Calculated properties

| Formula | Space group | Case | Method | Remark | Result |
|---|---|---|---|---|---|
| clean rhodium (111) surface | - | ordered monolayer of the alkyne C20H38 (R-C≡CH → RCC* + ½ H2, R = octadecyl), 4.02 molecules per nm², 1 per cell | rev-vdW-DF2 | this kind of calculation missed its lab check; such tilts were far too large | chain tilt with respect to the substrate normal 46 degrees |
| a free-standing (111) film of 6 cation layers cut from polar orthorhombic (Pca21) ZrO2 | - | polar axis c, with 1 × (OH⁻ added on the positive face and H⁺ added on the negative face), doped with 1 Ti for Zr per 46 Å² cell, dopants in the middle layers | r2SCAN+rVV10 | not checked against measurements | mean Δ bond vector, doped vs undoped, cation layer 1 from the positive end of the polarization 0.01 Å; mean Δ bond vector, doped vs undoped, cation layer 2 from the positive end of the polarization 0.02 Å; mean Δ bond vector, doped vs undoped, cation layer 3 from the positive end of the polarization 0.04 Å; mean Δ bond vector, doped vs undoped, cation layer 4 from the positive end of the polarization 0.09 Å; mean Δ bond vector, doped vs undoped, cation layer 5 from the positive end of the polarization 0.04 Å; mean Δ bond vector, doped vs undoped, cation layer 6 from the positive end of the polarization 0.01 Å |
| GeO2/Ge(001) interface | - | O atom (bonded to 2 Ge at 1.73 to 1.75 Å with an angle of 129°; 2.7 Å from the defect's centre; 4.0 Å into the amorphous GeO2 from the interface) at an O vacancy (charge 0; 1.5 Å into the amorphous GeO2 from the interface) in a stack | r2SCAN ΔSCF on HSE06 geometries | atoms' shifts narrowly missed their lab check; one small model of the interface | O 1s core-level shift relative to the same atom in the defect-free structure -0.50 eV |
| N2 on chd-precovered Ru(0001) (1.9 chd/nm²) | - | 1.59 nm² cell, chd: 1,3-cyclohexadiene | r2SCAN+rVV10//rev-vdW-DF2 | the same calculation in rev-vdW-DF2 missed its lab check on clean surfaces; the clean surface's cell may differ in width | adsorption energy relative to that on the clean surface (positive = destabilized) 0.09 eV |
| surface step SiH3CH3* → SiH2CH3* + H* on the Ni termination of δ-Ni2Si(100) (cell axes b < a < c) covered beforehand with 2.9 CH2CHCH2 per nm² | - | 1.05 nm² cell | optB88-vdW//rev-vdW-DF2 | the same calculation in rev-vdW-DF2 missed its lab check on clean surfaces' barriers; the layer rearranges into a higher form than its reference, and a lower one may exist | activation energy (Ea) relative to the adsorbed reactant state 0.02 eV; ETS − E(separately adsorbed products) 0.06 eV; ETS relative to the gas-phase reactant -1.21 eV; coverage-induced shift of the transition-state energy from its clean-surface value, both relative to the gas phase 0.25 eV |
| bixbyite indium sesquioxide | - | N atom occupying an O lattice site next to an interstitial H atom, net spin 0 μB at charge +2 and 1 μB at charge +1, in a metastable form at charge +2 | DD-r2SCAN | one charge is never the lowest (negative U); a lower electronic state was found; one vibration describes it poorly; such values missed their lab check | dimensionless Huang–Rhys coupling constant S for the defect relaxing in charge state +2 from its charge +1 geometry 35; effective phonon energy at charge +2, +2/+1 configuration coordinate 59 meV; effective phonon energy at charge +1, +2/+1 configuration coordinate 39 meV |
| amorphous Ga-Zn-O with Ga:Zn = 1:1 | - | H atom (neighbours Ga at 1.63 Å (which has 3 O), Ga at 2.03 Å (3 O); nearest O at 2.85 and 2.93 Å) at an O vacancy holding one H (charge 0; as H on metal; the missing O was bonded to 3 Ga; nearest metals Ga at 1.9 Å, Ga at 2.0 Å, Ga at 2.4 Å, Zn at 2.9 Å and Zn at 3.4 Å) | LAK on r2SCAN geometries | a learned potential made the glass; it may ionize in a larger cell; this form is never the stable one in HSE06 | Ns↑ − Ns↓ in the atom's PAW sphere -0.014 electrons |
| rock-salt PbSe | Fm-3m | interstitial C, with the pure elements as reservoirs | r2SCAN+rVV10 with HSE06 band edges | a lower state may be missing; not checked against measurements | formation energy ΔEf with the Fermi level at the center of the bandgap 4.77 eV; most stable charge state with the Fermi level at midgap 0.00 e |
| protolytic ligand substitution of HfI4(g) with CH3C(O)OH(g) that produces Hf(CH3C(O)O)I3(g) and releases HI(g) | - | - | PW6B95-D3(BJ)//ωB97X-D3(BJ) | the same calculation in ωB97M-V missed its lab check on transition metals' reaction enthalpies | ΔrH(298 K) -21.1 kJ mol⁻¹ |
| dissociative attachment process e + TaCl4(NiPr2) → Cl + TaCl3(NiPr2)⁻ in the gas phase | - | - | PBE0-D3(BJ)//ωB97X-D3(BJ) | not checked against measurements; a ground state's spin is unsure | 0 K thermochemical threshold energy 2.69 eV |
| amorphous Al2O3 surface with OH at an areal density of 7.2 nm⁻² | - | C atom (bonded to 3 H and C; one of 4 alike) of intact adsorbed SiH2(NEt2)2, coverage 0.45 per nm² | HSE06 ΔSCF on r2SCAN+rVV10 geometries | its lab check passed, but had no case like this; one small patch, and a learned potential made the glass; the surface is metastable, as it has a lower form | binding energy Eb of the carbon 1s level with respect to the vacuum level of the surface without adsorbates (calibrated to one measured line) 290.17 eV |
| monoclinic tetraboron carbide | Cm | interstitial Ag atom | r2SCAN with HSE06 band edges | a lower state may be missing | most positive stable charge state 1 e |
| Nb_Hf near the a-HfO2/a-InGaZn4O7 interface | - | 0.8 Å into the amorphous HfO2 from interface 1, at a site bonded to 5 O | r²SCAN | one site in one model; shallow levels aren't counted; includes a wider rearrangement of the stack | charge state stable throughout the band gap of amorphous InGaZn4O7 1 e |
| amorphous phase of In-Ga-Zn-O with 2:1:2 cation stoichiometry | - | O atom (bonded to 1 In, 1 Ga and 1 Zn; 3.16 Å from the defect) at an O vacancy holding one H (charge -1; as H on metal; the missing O was bonded to 2 In and 2 Zn; nearest metals In at 2.0 Å, Zn at 2.0 Å, In at 2.1 Å, Zn at 2.3 Å and Ga at 3.4 Å) | HSE06 on r2SCAN geometries | such values missed their lab check; a learned potential made the glass; it may ionize in a larger cell; metals trap two of the electrons, and in HSE06 such forms are almost never as stable as charge +1 | ¹⁷O NMR quadrupolar coupling parameter C_Q 5.05 MHz |
| TaBr5 on C2H5-covered, Al-terminated Al3Ta(110) (C2H5 coverage 5.0 nm⁻²) | - | 1.4 nm² cell | r2SCAN+rVV10//rev-vdW-DF2 | the same calculation in rev-vdW-DF2 missed its lab check on clean surfaces | adsorption energy ΔE_ads (exothermic negative) -0.57 eV |
| aqueous conversion of [Te(H3SiO4)(OH)3] (seesaw, singlet, ligand bound by 1 O, protonated at O ×3) to [TeO(H3SiO4)(OH)(H2O)2] (square pyramidal, singlet, ligand bound by 1 O, protonated at O ×3) | - | balanced by liquid water; ligand, in any protonation state: silicate | r2SCAN-D4/SMD//B3LYP-D4 with no outer waters | not checked against measurements | ΔG⦵ at 25 °C 14.3 kJ mol⁻¹ |